{"compound": "SnBe2SiP4", "space_group": "I-4, No. 82", "method": "DFT (r2SCAN)", "Be RMS displacement per axis at 0 K [angstrom]": 0.067, "Sn RMS displacement per axis at 0 K [angstrom]": 0.036, "Si RMS displacement per axis at 0 K [angstrom]": 0.047, "P RMS displacement per axis at 0 K [angstrom]": 0.047}
{"compound": "GdVO4", "space_group": "P4/nbm", "system": "at 300 K", "method": "DFT (r2SCAN)", "single-grain lattice thermal conductivity κ_l (a axis, 100 nm grain) [W/mK]": 4.7, "κ_L ∥ b (within one 100 nm grain) [W/mK]": 4.7, "single-grain lattice thermal conductivity κ_l (c axis, 100 nm grain) [W/mK]": 4.9}